First-principles data

crystal; symmetry; case; functional; volume per atom [A^3/atom]
rhombohedral ordered OsGe0.25Si0.75; R3; -1.5% biaxial strain parallel to (11-20); DFT-PBEsol; 13.4